formula & space group & theory & remark & bulk over shear modulus & longitudinal sound speed [km/s] & transverse sound speed [km/s] & mean sound speed [km/s] & Debye temperature [K] & minimum lattice thermal conductivity [W/(m K)] \\
\hline
Ca2CuGeSi2 & Fmmm & r²SCAN & metallic, and in good metals electrons carry most of the heat & 1.28 & 6.24 & 3.86 & 4.25 & 462 & 1.0 \\